Calculated properties

[r2SCAN] trivalent Si (bonded to one Ge, one O and one Si) with added F near the interface of the HfO2/SiO2 gate dielectric with strained Si0.75Ge0.25(001) lattice-matched to Si, 0.6 Å into Si0.75Ge0.25 from interface 1 (top (001) face of Si0.75Ge0.25, in contact with SiO2) (remark: one site in one model; the site was built around H, so may be tight; a lower structure may be missing; not checked against measurements): detachment energy of fluorine as a free atom, with the charge state staying at 0 = 6.13 eV, energy cost of removing the bound F as a free atom with the Fermi energy at the valence band edge Ev of Si0.75Ge0.25 = 6.13 eV, binding energy relative to an isolated F atom with the Fermi level at midgap of Si0.75Ge0.25 (positive = bound) = 6.13 eV, energy cost of removing the bound F as a free atom with EF at the conduction band edge of Si0.75Ge0.25 = 6.13 eV
[optB88-vdW//rev-vdW-DF2] BHOC(CF3)(CHC(CF3)(O)) adsorbate on Ir(111) (remark: the same calculation in rev-vdW-DF2 missed its lab check; some starts fell apart, so it may be short-lived): formation energy with gas-phase BH3, H2O, CH4, HF and H2 molecules as reference = 6.00 eV
[rev-vdW-DF2//r2SCAN+rVV10] amorphous SiO2 surface with an OH density of 4.1 nm⁻², etch step (*O)3SiF + HF(g) + H2O(g) → (*O)2SiF2 + *OH + H2O(g) (HF breaking the Si-O back bond, with H2O as the proton's relay), initial Si site coordination: 1 F at 1.58 Å + 3 O at 1.60/1.61/1.63 Å, A_cell = 1.45 nm² (remark: r2SCAN+rVV10 missed its lab check on barriers; one patch of a glass that a learned potential made; one site of one small amorphous model; the reference surface relaxed to a lower form; the surface is metastable, as it has a lower form): forward activation barrier starting from the adsorbed reactant = 0.80 eV, ETS − E_separated reactants = -0.33 eV, reverse activation energy from the adsorbed products = 1.63 eV
[HSE06] β-trisilicon tetranitride (P6_3/m, hexagonal), Zn-on-Si substitution, charge 0, spin 1, about Cs symmetry, nucleus: Si with 4 N at 1.72 to 1.73 Å, 4.1 Å from the atom with the most spin, mean of 2 alike (remark: the isotropic part lacks core polarization): ²⁹Si principal hyperfine coupling constant (smallest in magnitude) = 13.3 MHz, ²⁹Si A-tensor principal component of second-largest magnitude = 13.6 MHz, ²⁹Si HF tensor principal value Aii (largest in magnitude) = 14.0 MHz
[r2SCAN+rVV10//rev-vdW-DF2] hydrogen transfer from CH2OH* to the Sc/Si-terminated ScSi(010) surface (c < a < b axis convention) to give HCHO* and H* (remark: the same calculation in rev-vdW-DF2 missed its lab check): reaction barrier measured from the adsorbed reactant = 0.77 eV
[HSE06//r2SCAN+rVV10] fluorinated bixbyite In2O3(111), with 3.4 bridging F per nm², after replacing 1.1 O per nm² by 2 F each, reaction O(surface) + 2 HF(g) → 2 F(surface) + H2O(g), 1.78 nm² cell (remark: not checked against measurements): mean ΔE_rxn from zero up to this coverage = -1.19 eV, mean reaction energy between 0.6 nm⁻² and this coverage = -1.07 eV
[LC-ωPBE-D3(BJ)/SMD//B3LYP-D4 with no outer waters] aqueous conversion of [Cd(C3H4N2)(H2O)5]²⁺ (octahedral, singlet, ligand bound by 1 ring N, protonated at ring N) to [Cd(C3H4N2)(H2O)4]²⁺ (trigonal bipyramidal, singlet, ligand bound by 1 ring N, protonated at ring N), balanced by liquid water; ligand, in any protonation state: pyrazole (remark: not checked against measurements): ΔG°(25 °C) = 3.5 kJ mol⁻¹
[r2SCAN on r2SCAN+rVV10 geometries] Ta-doped 2H-WSe2 (P63/mmc) with 4.17% of W sites substituted (6.7×10²⁰ cm⁻³), layered bulk crystal, periodically repeated neutral dopants, lattice parameters fixed at the undoped r2SCAN+rVV10 values (remark: the same calculation in HSE06 missed its lab check): spin-orbit correction to the optical mass of the rigid-band host at equal hole concentration = -11 %
[DD-PBE0] interstitial molecular O2 in amorphous In-Ga-Zn-O with In:Ga:Zn of 5:1:6, mean over sites beside voids (remark: a learned potential made the glass; not checked against measurements, and a related check on crystals missed): (0/2-) thermodynamic transition level below the conduction band edge = 0.81 eV, (0/1-) thermodynamic transition level below the conduction band edge = 1.03 eV, (1-/2-) thermodynamic transition level below the conduction band edge = 0.60 eV
[B2GP-PLYP-D3(BJ)//ωB97X-D3(BJ)] gas-phase dissociative electron attachment e⁻ + YEtCl2 → YEtCl⁻ + Cl (remark: not checked against measurements): thermochemical threshold Eth(0 K) = 4.31 eV
[scalar-relativistic r2SCAN] an isolated pair of neutral S and In atoms, lowest electronic state found, spin-unrestricted: difference between the numbers of majority- and minority-spin electrons at 0.7 Å = 1, difference between the numbers of majority- and minority-spin electrons at 0.8 Å = 1, difference between the numbers of majority- and minority-spin electrons at 0.9 Å = 1, difference between the numbers of majority- and minority-spin electrons at 1 Å = 1, difference between the numbers of majority- and minority-spin electrons at 1.1 Å = 1, difference between the numbers of majority- and minority-spin electrons at 1.2 Å = 1
[ωB97M-V//ωB97X-D3(BJ)] the gas-phase dissociative ionization e⁻ + TaCl5(CO) → TaCl5⁺ + CO + 2 e⁻ (remark: not checked against measurements): thermochemical threshold Eth(0 K) = 10.66 eV
[LDA] Ba-doped polar orthorhombic HfO2 (Pca2₁) with Ba on 3.12% of cation sites and charge-compensating vacancies on 1.56% of O sites, (001) film with εxx = εyy = -1% in the film plane, one quasirandom Hf31BaO63 supercell, monodomain, index 1 for the long axis, index 3 for the polarization direction relative to fluorite (remark: not checked against measurements): stiffness tensor element c11 = 437 GPa, stiffness tensor element c22 = 382 GPa, stiffness tensor element c33 = 391 GPa, stiffness tensor element c23 = 135 GPa, stiffness tensor element c13 = 139 GPa, stiffness tensor element c12 = 180 GPa
[r2SCAN-D4/SMD//B3LYP-D4] aqueous cleavage of the Hf-O bond of Hf(OH)3-OY(OH)2(H2O) (a cluster model of doped or mixed HfO2) by HCl, with 3 extra waters treated explicitly, 1 mol L⁻¹ preassembled etchant, metal first coordinates the incoming group (remark: this method missed its lab check; the change with temperature is unreliable; the metal has fewer neighbors than in many solids, so may react far more easily than its film; the metal may hold too few waters; ωB97M-V's barriers on metals are below measured ones; forms with a further bridge, which can be much lower, were left out): log10 of the Eyring rate constant per bond (s⁻¹) at 80 °C and 1 M preassociated etchant = 2.7
[rev-vdW-DF2] hydroxylated monoclinic HfO2(-111), with 2.3 terminal OH, 2.3 bridging OH and 2.3 H2O per nm², band of the O-H stretch of hydrogen-bonded OH bonded to two Hf (3 modes per cell), 1.3 nm² cell (remark: such values missed their lab check in r2SCAN+rVV10): mean harmonic wavenumber weighted by IR intensity = 3403 1/cm
[ωB97M-V/SMD//B3LYP-D4] Si–O bond scission in Si(OSiH3)F2-OSiH3, a molecular model of SiO2, via acidic hydrolysis with H3O⁺ in water, 3 added explicit waters, c(etchant) = 1 mol/L, along the associative path (remark: this method missed its lab check; probably too high, as the hydronium must stay beside the bond): ΔG‡ for H transfer via TS3 measured from the separated reactants at 25 °C = 77.8 kJ mol⁻¹, Gibbs free energy of the fourth intermediate (adduct) relative to the separated reactants at 25 °C = 75.8 kJ mol⁻¹, free energy of intermediate 5 (adduct) at 25 °C with respect to the separated reactants = 72.9 kJ mol⁻¹, Gibbs free energy of the fourth transition state (Si-O bond cleavage) relative to the separated reactants at 25 °C = 78.7 kJ mol⁻¹, ΔG of the product complex vs. separated reactants (25 °C) = 55.0 kJ mol⁻¹
[r2SCAN] fcc metallic rhodium, vacancy-assisted diffusion of substitutional Ag on Rh sites, path: the lowest for long-range travel: migration energy barrier = 1.89 eV
[r2SCAN+rVV10] NH2/H-terminated AlN(10-10), with one NH2 per surface Al and one H per surface N, reaction N-H* + AlMe2(OiPr) → N-AlMe(OiPr)* + CH4 (first ligand exchange), 0.93 nm² surface cell (remark: other bonds change too): change in activation energy on including ZPE, with the adsorbed state as the initial state = -0.07 eV, zero-point correction to ETS, with the separated reactants as the zero of energy = -0.04 eV, ZPE(separated products) − ZPE(separated reactants) = 0.02 eV
[HSE06] monoclinic ZrO2 (P21/c), N on O's site next to interstitial H, charge -1, spin 1/2, on the O site with 3 Zr at a mean 2.09 Å, about C1 symmetry, nucleus: Zr with 7 O at 2.03 to 2.30 Å, 3.97 Å from the atom with the most spin (remark: hardly checked against measurements for such a metal; this charge is never the stable one; much of the isotropic part may be the PAW potential's error; the isotropic part is numerically unsure by about 3 MHz; the orbital term is left out, and may be large; the isotropic part lacks core polarization): a_iso(⁹¹Zr) = 6.01 MHz
[transition-state theory on HSE06-D3(BJ)//r2SCAN+rVV10] Si0.5Ge0.5(100)(2×1) with two Cl per dimer (one on each atom), etch step Cl2(g) → Cl (on the site's neighbour Ge and the site's own Ge) + Cl (on the site's own Ge), with the surface's Ge-Ge parted (the first reaction of Cl2 near the Ge-Si back bond of (*Ge)(*Si)GeCl2; once the site has reacted with 1 Cl2), at a site with one Ge that starts bonded to Cl at 2.18, Cl at 2.27, Si at 2.44 and Ge at 2.52 Å, 1.22 nm² cell (remark: r2SCAN+rVV10 missed its lab check on barriers; another bond may react more easily; includes the strain of a crowded layer; one random arrangement of the alloy): base-10 logarithm of the reaction rate in s⁻¹ per unoccupied site, starting from the gaseous reactant at 1 Torr and 25 °C = -6.7, base-10 logarithm of the reaction rate in s⁻¹ per unoccupied site, starting from the gaseous reactant at 1 Torr and 250 °C = -2.9, base-10 logarithm of the reaction rate in s⁻¹ per unoccupied site, starting from the gaseous reactant at 1 Torr and 600 °C = -0.6, log10 of the rate constant in s⁻¹ for reaction from the adsorbed state at 25 °C = 0.1, log10 of the rate constant in s⁻¹ for reaction from the adsorbed state at 250 °C = 5.1
[harmonic transition-state theory on rev-vdW-DF2] reaction Al(dmap)* → Al* + dmap* on Ni(111), dmap: 1-dimethylamino-2-propoxide (remark: this method missed its lab check on barriers; DFT didn't follow the whole path): log10 of the forward rate constant in s⁻¹ at 200 °C = -6.5, log10 of the forward rate constant in s⁻¹ at 300 °C = -3.3, log10 of the forward rate constant in s⁻¹ at 400 °C = -1.0, log10(k_rev/s⁻¹) at 300 °C, per site at unit coverages = 7.9
[transition-state theory on optB88-vdW//r2SCAN+rVV10] clean tungsten (110) surface, MoCl5 adsorbed on a full inhibitor layer of methanesulfonic acid (bound by MeSO3H → CH3SO3* + ½ H2; 6.1 per nm²), less one molecule per cell,, 1.48 nm² periodic slab, gas held at 10 Pa (remark: not checked against measurements; with estimated vibrations): log10 of the fractional coverage of physisorbed or chemisorbed intact molecules in equilibrium with the gas at 400 °C, not counting reactions = -0.1
[harmonic transition-state theory on optB88-vdW//rev-vdW-DF2] the reaction N2H4* → 2 NH2* on Mo(110) precovered with 1.7 PhEt per nm², 1.75 nm² cell, PhEt: ethylbenzene (remark: the same calculation in rev-vdW-DF2 missed its lab check on clean surfaces' barriers; the search may have missed a lower arrangement of the layer; any barrier to entering the layer is left out): common logarithm of the reaction probability per surface collision from the gas phase at 300 °C, layer blocking not included = 0.0
[r2SCAN+rVV10] Mg-substituted m-phase Hf0.5Zr0.5O2 (P21/c) with a Mg cation fraction of 3.12% and a compensating O-vacancy fraction of 1.56%, coherent with the (001) plane of the polar phase at -2% biaxial strain, in its own most stable orientation, one SQS supercell (Zr16Hf15MgO63): density = 7.984 g/cm³, effective polar optical phonon frequency = 366 1/cm